DFT results

Calculations on monoclinic AlCu<sub>2</sub>InO<sub>4</sub> in No. 12 with DFT (PBEsol) yield a ⟨d<sub>NN</sub>⟩ (Al site, 6-fold coordination) of 1.953 Å.
With DFT (r2SCAN), we obtain for monoclinic AlScGa<sub>6</sub>N<sub>8</sub> in No. 12 a ⟨d<sub>NN</sub>⟩ (Al site, 6-fold coordination) of 2.075 Å.
With DFT (PBEsol), we obtain for YAlSi2O7 in C2 a ⟨d<sub>NN</sub>⟩ (Al site, 6-fold coordination) of 1.937 Å.
With DFT (PBE), we obtain for monoclinic AlScSi<sub>2</sub>O<sub>7</sub> in No. 5 a ⟨d<sub>NN</sub>⟩ (Al site, 6-fold coordination) of 1.948 Å.